First-principles data

When a (10-10) slab of Br3RbV (roughly 13 Å in thickness, outermost Rb sites occupied by Cs) is calculated with GGA-PBEsol, the VBM depth below vacuum is 2.46 eV. When rhombohedral GeSeSnTe (11-20) (R3m, rhombohedral) (film 4.2 angstroms in thickness) is calculated with HSEsol, the VBM depth below vacuum is 5.18 eV. When a 2D sheet of monoclinic CoITe (C2/m, monoclinic) (thickness of 2 layers) is calculated with LDA+U, the VBM depth below vacuum is 4.98 eV. When orthorhombic Cl3IPdRb2 (110) (Amm2, orthorhombic) (film 4.1 angstroms in thickness) is calculated with WC, the VBM depth below vacuum is 5.47 eV.